{"formula": "bixbyite In2O3", "case": "(Sn_In + V_In) complex, on the In site with 6 O neighbours at a mean 2.18 Å and the In site with 6 O neighbours at a mean 2.19 Å, net spin 2 μB at charge +2 and 1 μB at charge +1", "xc": "HSE06", "remark": "the carrier changes its orbital on the way; the host also self-traps holes; from an extrapolated curve; such barriers missed their lab check, and real ones can be far lower", "classical barrier for hole capture at charge state +1 (configuration-coordinate diagram) [eV]": 0.03}